First-principles data

Li4CrVO6 [C2] by r2SCAN+U => largest atomic magnetic moment 2.33 μ_B, magnetization 0.00 T, energy of the lowest non-ferromagnetic order relative to the ferromagnetic state -3 meV per magnetic atom
LaTi(BO₃)₂ [P2₁/m] by r2SCAN+U (remark: the magnetic order is undecided) => largest atomic magnetic moment 0.72 μ_B, magnetization 0.10 T, energy of the lowest non-ferromagnetic order relative to the ferromagnetic state 0.0 meV per magnetic atom
Sr₂Ir₂O₇ [Fd3̄m] by r²SCAN => largest atomic magnetic moment 0.19 μ_B, magnetization 0.08 T, Fermi-level spin polarization magnitude 57 %, energy of the lowest non-ferromagnetic order relative to the ferromagnetic state 5 meV per magnetic atom
TiIn₂ [P6/mmm] by optB86b-vdW => largest atomic magnetic moment 0.77 μ_B, magnetization 0.18 T, Fermi-level spin polarization magnitude 43 %, energy of the lowest non-ferromagnetic order relative to the ferromagnetic state 29 meV per magnetic atom
Mn3As [Cmcm] by r²SCAN => largest atomic magnetic moment 4.00 μ_B, magnetization 0.00 T, Fermi-level spin polarization magnitude 0.00 %
Ni2Pd3O8 [R-3m] by r2SCAN+U => largest atomic magnetic moment 1.70 μ_B, magnetization 0.00 T, energy of the lowest non-ferromagnetic order relative to the ferromagnetic state -78 meV per magnetic atom
VMn₂Co₃Ge₃ [Ima2] by r²SCAN => largest atomic magnetic moment 3.54 μ_B, magnetization 1.16 T, Fermi-level spin polarization magnitude 18 %, energy of the lowest non-ferromagnetic order relative to the ferromagnetic state 63 meV per magnetic atom
MnSi [P4/mmm] by r²SCAN => largest atomic magnetic moment 1.71 μ_B, magnetization 0.00 T, Fermi-level spin polarization magnitude 0.00 %, energy of the lowest non-ferromagnetic order relative to the ferromagnetic state -66 meV per magnetic atom [measured: MnSi (B20, P213): ordered moment = 0.4 μB (for Mn, approximate, low-temperature helical phase); MnSi (P213): saturation magnetisation = 0.188 T (field-induced saturation, low temperature)]
CuSeF [P1̄] by r²SCAN => largest atomic magnetic moment 0.40 μ_B, magnetization 0.00 T, Fermi-level spin polarization magnitude 0.00 %, energy of the lowest non-ferromagnetic order relative to the ferromagnetic state -30 meV per magnetic atom
NiMoN₂ [P6₃/mmc] by r²SCAN => largest atomic magnetic moment 1.47 μ_B, energy of the lowest non-ferromagnetic order relative to the ferromagnetic state -49 meV per magnetic atom
V₂O₃ [Pbcn] by r²SCAN => largest atomic magnetic moment 1.54 μ_B, magnetization 0.96 T, Fermi-level spin polarization magnitude 100 %, energy of the lowest non-ferromagnetic order relative to the ferromagnetic state 10 meV per magnetic atom [measured: V2O3 (monoclinic, C2/c): ordered moment = 1.2 μB (for V, low-temperature insulating phase)]
Tc₃Ge [P6₃/mmc] by r²SCAN (remark: the magnetic order is undecided) => largest atomic magnetic moment 0.45 μ_B, magnetization 0.00 T, Fermi-level spin polarization magnitude 0.00 %, energy of the lowest non-ferromagnetic order relative to the ferromagnetic state -3 meV per magnetic atom
GdB₃O₆ [C2/m] by r²SCAN => largest atomic magnetic moment 6.87 μ_B, magnetization 0.00 T, energy of the lowest non-ferromagnetic order relative to the ferromagnetic state -1 meV per magnetic atom
CsPt4HgAs [Cmmm] by r²SCAN (remark: the magnetic order is undecided) => largest atomic magnetic moment 0.13 μ_B, magnetization 0.02 T, Fermi-level spin polarization magnitude 7 %, energy of the lowest non-ferromagnetic order relative to the ferromagnetic state 1 meV per magnetic atom
Cs₅NiO₂(O₂)₂ [P1̄] by r2SCAN+U (remark: the magnetic order is undecided) => largest atomic magnetic moment 0.84 μ_B
CoRuPS [Pmn2₁] by r²SCAN => largest atomic magnetic moment 1.31 μ_B, magnetization 0.00 T, Fermi-level spin polarization magnitude 0.00 %, energy of the lowest non-ferromagnetic order relative to the ferromagnetic state -107 meV per magnetic atom
LiTi₄O₅ [I4/m] by r²SCAN => largest atomic magnetic moment 0.42 μ_B, magnetization 0.00 T, Fermi-level spin polarization magnitude 0.00 %, energy of the lowest non-ferromagnetic order relative to the ferromagnetic state -7 meV per magnetic atom
Na₆Fe₃(PO₄)₄ [I4̄3d] by r2SCAN+U (remark: the magnetic order is undecided) => largest atomic magnetic moment 3.37 μ_B, magnetization 0.00 T, energy of the lowest non-ferromagnetic order relative to the ferromagnetic state -1 meV per magnetic atom
NaCaIn4N4 [P2/m] by r2SCAN+rVV10 (remark: the magnetic order is undecided) => largest atomic magnetic moment 0.17 μ_B, magnetization 0.00 T, Fermi-level spin polarization magnitude 0.00 %, energy of the lowest non-ferromagnetic order relative to the ferromagnetic state -2 meV per magnetic atom
LaNpO4 [P4/mmm] by r2SCAN+U (remark: the magnetic order is undecided) => largest atomic magnetic moment 1.96 μ_B, magnetization 0.28 T, energy of the lowest non-ferromagnetic order relative to the ferromagnetic state 0.0 meV per magnetic atom
Mn2Ge [Pnma] by r²SCAN => largest atomic magnetic moment 3.78 μ_B, magnetization 0.00 T, Fermi-level spin polarization magnitude 0.00 %, energy of the lowest non-ferromagnetic order relative to the ferromagnetic state -41 meV per magnetic atom
Cu₅ZnPt₂O₈ [Cmmm] by r2SCAN+U => largest atomic magnetic moment 0.68 μ_B, magnetization 0.00 T, energy of the lowest non-ferromagnetic order relative to the ferromagnetic state -22 meV per magnetic atom
CeCmO₄ [P4/nmm] by r²SCAN (remark: the magnetic order is undecided) => largest atomic magnetic moment 5.90 μ_B, magnetization 0.88 T, Fermi-level spin polarization magnitude 100 %, energy of the lowest non-ferromagnetic order relative to the ferromagnetic state 0.0 meV per magnetic atom
Nb₁₂Sn₃Sb [Fm3̄] by r²SCAN => largest atomic magnetic moment 0.03 μ_B, magnetization 0.03 T, Fermi-level spin polarization magnitude 10 %